| Formula | System | Functional | Remark | Arrhenius activation energy at 250 °C, relative to the adsorbed state [eV] | log10 of the surface reaction rate constant relative to the adsorbed state, k in s⁻¹, T = 250 °C | log10(k_rev/s⁻¹) at 250 °C | Decadic logarithm of the reaction probability per incident molecule at 250 °C |
|---|---|---|---|---|---|---|---|
| amorphous SiO2 with 4.1 OH per nm² | reaction O-H* + HfCl4 → O-HfCl3* + HCl at a full inhibitor layer of acetic acid (bound by AcOH + OH* → C2H3O2* + H2O; 3.4 per nm²), less one molecule per cell,, 1.45 nm² cell, gas at 10 Pa | transition-state theory on optB88-vdW//r2SCAN+rVV10 | not checked against measurements; one patch of a glass that a learned potential made; the slab has a lower form; with estimated vibrations | 0.75 | 5.9 | 10.2 | -0.2 |